First-principles data

Q: What does GGA-PBEsol give for Mg₂YIn₃ (Cmmm)?
A: The volume is 23.0 Å³ per atom.